Calculations on Ca$_2$Pd$_2$Sb (C2/c, no. 15) with DFT (r2SCAN) yield an EFG V$_{zz}$ (Ca) of 1.79 ×10²¹ V/m², a η of the EFG at Ca of 0.70, an absolute value of eQV_zz/h at the calcium nucleus of 1.77 MHz, a highest ν$_{NQR}$(Ca) of 0.358 MHz, an EFG V$_{zz}$ (Pd) of 15.2 ×10²¹ V/m² and a η of the EFG at Pd of 0.43.

Calculations on Nb2FeRuAs2 (Pm, monoclinic) with DFT (r2SCAN) yield an atomic volume of 16.3 Å3/atom.

With r2SCAN+U+rVV10, we obtain for K$_2$MnInCl$_6$ (P$\bar{1}$, no. 2) a mean Bader basin volume V$_{Bader}$ of K of 22.0 Å³, a mean Bader basin volume V$_{Bader}$ of Mn of 11.9 Å³, a mean Bader basin volume V$_{Bader}$ of In of 21.8 Å³ and a mean Bader basin volume V$_{Bader}$ of Cl of 31.8 Å³.

With DFT (r2SCAN), we obtain for HfAuAl (P$\bar{6}$2m, no. 189) a real dielectric function ε$_1$(633 nm) of 5.9 and an imaginary relative permittivity (2nk) at 633 nm of 22.